{"compound": "amorphous In-Ga oxide (In:Ga = 1:2)", "system": "O atom (bonded to 1 In and 2 Ga; 3.29 Å from the defect) at interstitial H (charge -1; as H on metal; nearest metals Ga at 1.5 Å, In at 3.0 Å, In at 3.0 Å, Ga at 3.1 Å and Ga at 3.2 Å)", "method": "r2SCAN", "remark": "not checked against measurements; a learned potential made the glass; usually not the lowest form at this charge; without the cell's charged background, about 0.2 eV higher per unit of positive charge; with the core hole its sign may differ", "O 1s binding energy shift in the initial-state approximation, relative to the O mean in the pristine film [eV]": -0.05, "initial-state contribution to the O 1s binding energy shift, referenced to the same atom with no defect present [eV]": -0.07}
{"compound": "vanadium disilicide (VSi2)", "space_group": "P6222, no. 180", "system": "freestanding 0.48-nm-diameter nanowire oriented along the [0001] direction, 9 atoms per unit cell, composition V3Si6", "method": "r2SCAN", "remark": "not checked against measurements; partly reconstructed from the ideal cut; magnetic here, unlike the bulk, perhaps spuriously", "energy ΔE above the bulk crystalline phase (T = 0 K) [eV atom⁻¹]": 1.353, "excess energy per unit nominal surface area at 0 K [J m⁻²]": 2.06}
{"compound": "Ti(C6H6)2 on N/Ti-terminated TiN(100)", "method": "rev-vdW-DF2", "maximum Ti–C bond distance in the adsorbate [Å]": 2.29, "longest C–C bond in the adsorbed species [Å]": 1.45}
{"compound": "gas-phase dissociative electron attachment e⁻ + SiH(NMe2)3 → SiH(NMe2)2 + NMe2⁻", "method": "ωB97M-V//ωB97X-D3(BJ)", "remark": "not checked against measurements", "thermochemical threshold at 0 K [eV]": 3.73}